DFT results

Ba3PbCl8 (I4/mmm) by r²SCAN shifted to the HSE06 gap with spin–orbit coupling -> onset of direct absorption at 1 per μm 4.88 eV, computed onset above band gap 0.24 eV, onset of direct absorption at 10 per μm 4.88 eV, direct absorption at 589 nm 0.00 per μm, efficiency of an ideal solar cell 0.5 μm thick by direct absorption 0.0 %